DFT results

- rhombohedral Li2 P3 S1 Sc3 (No. 160): DFT (r2SCAN) V/N 17.5 A^3/atom
- Ti9PbSi2C6 (P-3m1): r²SCAN, harmonic minimum optical phonon frequency at q = 0 (r2SCAN, imaginary given as negative) 46 1/cm, max. phonon frequency at q = 0 (r2SCAN, without NAC) 668 1/cm, lowest r2SCAN vibrational frequency among modes that double the unit cell (negative for an imaginary mode) 24 1/cm, softest unstable phonon frequency calculated with the r2SCAN functional (negative, or 0 if there is none) 0 1/cm, ω$_{max}$ (r2SCAN) 683 1/cm, r²SCAN mean phonon frequency 371 1/cm
- BN (F-43m), (110) surface: DFT (r2SCAN) E$_{vac}$ − E$_{VBM}$ 6.08 eV
- trigonal C3 Hf2 Ti1 (No. 164): DFT (r2SCAN) E$_{form}$ -1.01 eV atom⁻¹
- trigonal Hf3 Mn1 Te4 (No. 164): r²SCAN+rVV10 (remark: the magnetic order is undecided) largest atomic magnetic moment 4.09 Bohr magnetons, volume magnetization μ$_{0M}$ 0.00 T, magnitude of the spin polarization at the Fermi level 0.00 %, energetic preference for ferromagnetism over the lowest-lying alternative ordering 0.0 meV per magnetic atom
- orthorhombic Fe4 Ge4 Tm3 (No. 71): DFT (r2SCAN) E$_{form}$ -0.53 eV atom⁻¹
- Cu2PtMoO6 (P2/c), no spin: DFT (r2SCAN) E$_{form}$ -1.13 eV atom⁻¹
- ZrNb2O5 (I-4m2): DFT (r2SCAN) ρ 5.67 g/cm3, decomposition energy (negative if stable) 89 meV per atom, cohesive energy E$_c$ 7.03 eV atom⁻¹, electronic density of states at the Fermi level N(E$_F$) 0.14 per eV per atom
- rhombohedral C3 P1 Y5 (No. 146): DFT (r2SCAN) E$_{form}$ -0.61 eV atom⁻¹
- tetragonal Ba8 Mo8 O23 (No. 139): DFT (r2SCAN) bulk modulus B$_0$ 166 GPa
- rhombohedral Al1 Se6 Zr2 (No. 166): r²SCAN+rVV10 ρ 5.04 g/cm3, decomposition energy (negative if stable) 119 meV per atom, cohesive energy E$_c$ 4.76 eV atom⁻¹, electronic density of states at the Fermi level N(E$_F$) 0.30 per eV per atom
- monoclinic Lu1 Nb1 O3 (No. 4): DFT (r2SCAN) net magnetization 0.00 μB per atom
- orthorhombic tristrontium diantimonide (No. 62), no spin: DFT (r2SCAN) ρ 4.42 g/cm3, cohesive energy E$_c$ 3.35 eV atom⁻¹
- monoclinic K2 Mo3 Na2 O12 V1 (No. 9): DFT (r2SCAN) ρ 3.65 g/cm3, decomposition energy (negative if stable) 25 meV per atom, cohesive energy E$_c$ 5.25 eV atom⁻¹
- triclinic Ga1 Mg1 O4 Y1 (No. 2): DFT (r2SCAN) net magnetization 0.00 μB per atom
- Fe4Co3Al (P4/mbm): DFT (r2SCAN) E$_{form}$ -0.23 eV atom⁻¹
- tetragonal Ge1 V8 W1 (No. 88), (231) facet: DFT (r2SCAN) surface energy 2.81 J/m2
- Ti2MnNiGeSi (Pmn21): r²SCAN+rVV10 shear elastic modulus 90 GPa, Young modulus 226 GPa
- tetragonal Fe1 In1 O4 Zn1 (No. 123): r²SCAN+U V/N 14.1 A^3/atom
- Ba2V5As5 (I4/m): linear response in PBEsol λ 0.43
- monoclinic Cu1 Ga2 Rh1 S5 (No. 7): r²SCAN+rVV10 E$_{form}$ -0.70 eV atom⁻¹
- orthorhombic Al1 H2 Ni1 O4 (No. 26): r²SCAN+U V/N 7.6 A^3/atom
- cubic Ge1 Pt1 Zr1 (No. 216): DFT (r2SCAN) ρ 10.16 g/cm3, decomposition energy (negative if stable) -225 meV per atom, cohesive energy E$_c$ 6.20 eV atom⁻¹
- orthorhombic Cs1 Fe1 O4 Si1 (No. 26): hybrid DFT (HSE06) calculated bandgap energy 4.56 eV